First-principles data

formula  symmetry  theory  net spin moment [Bohr magnetons per atom]
ThTeI₂  No. 62  r2SCAN+D4  0.00
LaRe₄Al₈  No. 139  r2SCAN meta-GGA  0.00
CeSc₄Al₅  No. 166  r2SCAN meta-GGA  0.00
Heusler Ni₂HfGa  -  r2SCAN meta-GGA  0.00
Fe₄BeP  No. 97  r2SCAN meta-GGA  1.55
Sr₃Sc₂O₅Br₂  No. 139  r2SCAN+rVV10  0.00
TaIrSi  No. 216  r2SCAN meta-GGA  0.00
Ta2SiO7  P21  DFT (PBE)  0.00
Bi₂O₂(NO₂)Cl  No. 35  r2SCAN meta-GGA  0.00
Li4IrGa2  R-3m  r2SCAN meta-GGA  0.00
YIrPb  P-62m  r2SCAN meta-GGA  0.00
K₂LuInBr₆  No. 7  r2SCAN+rVV10  0.00